DFT results

According to PBE, SrV2O4 (C2/m) has a net spin moment of 0.00 μB/atom.